DFT (PBEsol) predicts that the 1/2⟨110⟩ 60° dislocation in Pd [Fm-3m] (Burgers vector 1/2⟨110⟩, line along ⟨110⟩, glide plane (111), dipole array with cores 24 Å apart) (remark: not checked against measurements; includes a splitting whose width the cell sets) has a core energy for a core radius of one Burgers vector of 0.120 eV/Å.